tetragonal OsCu5AgBe3 [P4mm, No. 99] was studied in DFT-LDA, where its volume equals 10.7 Å³ per atom.
Within Meep, on r2SCAN, BiSb [R3m] is found to have a wire-grid extinction ratio at 193 nm of 6.7 dB and a wire-grid transmittance at 193 nm of 21 %.